Computed values

[DFT (r2SCAN)] O-vacancy defect near the interface between GeO₂ and Ge(111), at a depth of 2.3 Å in amorphous GeO₂ from interface 1, 2-fold coordinated by Ge (remark: one site in one model; shallow levels aren't counted): stable defect charge state q from VBM to CBM of Ge = 0.00 e